Computed values

hydrogenated amorphous SiCN with 21 atomic percent hydrogen (simulated as Si46N32C26H28), reaction Si-H + NH3 → Si-NH2 + H2 of one molecule with one Si-H bond, at one 1.49 Å bond picked for a low transition state, with the attacked Si bonded to 1 H and 3 N, and the leaving H to 1 Si by rev-vdW-DF2 on r2SCAN+rVV10 geometries (remark: barely checked against measurements; the glass is a bond-switching model; other bonds change too; this glass's gap and easiest reactions may be those of defects; probably about 0.2 eV too low, to judge by coupled cluster on molecules; the highest of 2 saddles) => transition-state energy (relative to the free gas and the empty glass) 0.60 eV, activation barrier (from the molecule's lowest state beside the bond) 1.05 eV
B/P co-doped amorphous silica (3 B and 2 P per 14 Si, Si28B6P4O75 supercell), reaction P=O + H2O → P(OH)-OH of one molecule with one P=O bond, at one 1.46 Å bond picked for a low transition state, with the attacked P bonded to 4 O, and the double bond's O to 1 P by r2SCAN on r2SCAN+rVV10 geometries (remark: barely checked against measurements; the glass is a bond-switching model; other bonds change too; probably about 0.2 eV too low, to judge by coupled cluster on molecules; a higher saddle may lie on the way) => transition-state energy (relative to the free gas and the empty glass) 0.55 eV, activation barrier (from the molecule's lowest state beside the bond) 0.55 eV
hydroxylated monoclinic ZrO2(-111), with 4.5 bridging OH per nm², reaction Ru(tmm)(CO)3 → Ru(tmm)(CO)2* + CO (Ru(tmm)(CO)3 = tricarbonyl(trimethylenemethane)ruthenium) at a full inhibitor layer of 3-hexyne (bound by hexyne + H* → C6H11*; 3.0 per nm²), less one molecule per cell,, 1.33 nm² cell by optB88-vdW//r2SCAN+rVV10 (remark: not checked against measurements; an unconfirmed saddle; the reference layer relaxed to a lower form) => transition-state energy (relative to the separated reactants) 1.23 eV, activation barrier (from the adsorbed state) 2.00 eV, shift of the transition-state energy by the inhibitor (inhibited less uninhibited surface, each at its best site) 0.60 eV
amorphous SiO2 with 4.1 OH per nm², reaction O-[C3H9Si]* + ZnEt2 → O-ZnEt* + [C3H9Si]Et (ZnEt2 = diethylzinc) at a full inhibitor layer of (dimethylamino)trimethylsilane (bound by SiMe3(NMe2) + H* → SiC3H9* + C2H7N; 2.8 per nm²), 1.45 nm² cell by ωB97M-V//r2SCAN+rVV10 (remark: not checked against measurements; one patch of a glass that a learned potential made; the slab has a lower form) => transition-state energy (relative to the separated reactants) 1.38 eV, activation barrier (from the adsorbed state) 2.01 eV, reaction energy (from the separated reactants to the adsorbed products) -0.50 eV, reaction energy (from the separated reactants to the separated products) 0.10 eV
bare C54-TiSi2(001) slab, reaction [C5H7O2]* + Ru(tmm)(CO)3 → [C5H7O2]Ru(tmm)(CO)2* + CO (Ru(tmm)(CO)3 = tricarbonyl(trimethylenemethane)ruthenium) at a full inhibitor layer of acetylacetone (enol) (bound by Hacac → C5H7O2* + H*; 2.6 per nm²), 1.57 nm² cell by optB88-vdW//r2SCAN+rVV10 (remark: not checked against measurements; a higher saddle may lie on the way; from a constrained structure, not a true saddle; the slab has a lower form) => transition-state energy (relative to the separated reactants) 2.01 eV, activation barrier (from the adsorbed state) 2.66 eV
amorphous Al2SiO5, reaction Si-O + HF → Si-F + H-O of one molecule with one Si-O bond, mean over 2 typical bonds by r2SCAN on r2SCAN+rVV10 geometries (remark: barely checked against measurements; a learned potential made the glass; probably about 0.2 eV too low, to judge by coupled cluster on molecules; the search is unsure in glasses with a metal; the molecule may have easier ways to react; at some sites it includes a lasting rearrangement of the glass) => transition-state energy (relative to the free gas and the empty glass) 1.13 eV
clean Pt(111), reaction [C2H5O]* + Ru(tmm)(CO)3 → [C2H5O]Ru(tmm)(CO)2* + CO (Ru(tmm)(CO)3 = tricarbonyl(trimethylenemethane)ruthenium) at a full inhibitor layer of ethanol (bound by EtOH → C2H5O* + ½ H2; 4.2 per nm²), 1.67 nm² cell by r2SCAN+rVV10 (remark: not checked against measurements; an unconfirmed saddle; the reference layer relaxed to a lower form) => transition-state energy (relative to the separated reactants) 1.17 eV, activation barrier (from the adsorbed state) 1.69 eV
amorphous Si3N4 surface with 4.3 NH2 nm⁻² and 4.3 NH nm⁻², reaction N-H* + Ru(tmm)(CO)3 → N-Ru(CO)3(tmm·H)* (Ru(tmm)(CO)3 = tricarbonyl(trimethylenemethane)ruthenium) at a full inhibitor layer of acetylacetone (enol) (bound by Hacac + NH2* → C5H7O2* + NH3; 3.4 per nm²), less one molecule per cell,, 1.16 nm² cell by ωB97M-V//r2SCAN+rVV10 (remark: not checked against measurements; its edge-sharing tetrahedra may be unusually reactive; one patch of a glass that a learned potential made; the slab has a lower form) => transition-state energy (relative to the separated reactants) 2.32 eV, activation barrier (from the adsorbed state) 3.03 eV, shift of the transition-state energy by the inhibitor (inhibited less uninhibited surface, each at its best site) 1.77 eV
clean Ru(0001), reaction Hf(OtBu)4 → Hf(OtBu)3* + OtBu* (Hf(OtBu)4 = tetrakis(tert-butoxo)hafnium) at a full inhibitor layer of aniline (bound by aniline → C6H6N* + ½ H2; 1.9 per nm²), 1.57 nm² cell by rev-vdW-DF2//r2SCAN+rVV10 (remark: not checked against measurements) => transition-state energy (relative to the separated reactants) -0.15 eV, activation barrier (from the adsorbed state) 0.77 eV, shift of the transition-state energy by the inhibitor (inhibited less uninhibited surface, each at its best site) 1.51 eV, reaction energy (from the separated reactants to the adsorbed products) -0.53 eV
clean TiN(100) surface, reaction Mo(NtBu)2(NMe2)2 → Mo(NtBu)2(NMe2)* + NMe2* (Mo(NtBu)2(NMe2)2 = bis(tert-butylimido)bis(dimethylamido)molybdenum) at a full inhibitor layer of butanethiol (bound by BuSH → C4H9S* + ½ H2; 5.6 per nm²), 1.78 nm² cell by rev-vdW-DF2//r2SCAN+rVV10 (remark: not checked against measurements; a surface atom is drawn up, over an unknown barrier; from a constrained structure, not a true saddle; its electronic state is in doubt; the reference layer relaxed to a lower form) => transition-state energy (relative to the separated reactants) 6.00 eV, activation barrier (from the adsorbed state) 6.50 eV, shift of the transition-state energy by the inhibitor (inhibited less uninhibited surface, each at its best site) 8.18 eV
a-TiO2 with an OH site density of 4.1 sites/nm², reaction [C2H3O2]* + Ru(tmm)(CO)3 → [C2H3O2]Ru(tmm)(CO)2* + CO (Ru(tmm)(CO)3 = tricarbonyl(trimethylenemethane)ruthenium) at a full inhibitor layer of acetic acid (bound by AcOH + OH* → C2H3O2* + H2O; 4.1 per nm²), less one molecule per cell,, 1.46 nm² cell by ωB97M-V//r2SCAN+rVV10 (remark: not checked against measurements; an unconfirmed saddle; one patch of a glass that a learned potential made) => transition-state energy (relative to the separated reactants) 1.00 eV, activation barrier (from the adsorbed state) 1.83 eV
clean W(110), reaction [CH3O3S]* + Mo(CO)6 → [CH3O3S]Mo(CO)5* + CO at a full inhibitor layer of methanesulfonic acid (bound by MeSO3H → CH3SO3* + ½ H2; 6.1 per nm²), 1.48 nm² cell by rev-vdW-DF2//r2SCAN+rVV10 (remark: not checked against measurements) => transition-state energy (relative to the separated reactants) 1.02 eV, activation barrier (from the adsorbed state) 1.31 eV, reaction energy (from the separated reactants to the adsorbed products) 0.61 eV, reaction energy (from the separated reactants to the separated products) 0.76 eV